Simulation summary

[PET-OMAD-S (machine-learned potential)] Ta₃Si₄Ge₂ in C2, #5: B0 = 173 GPa
[BLYP] SiGe in Pmma, #51: B0 = 62 GPa